Calculated properties

Q: What does PBE give for TiNi6Al in P4/mmm?
A: The calculated E$_{gap}$ is 0.0 eV.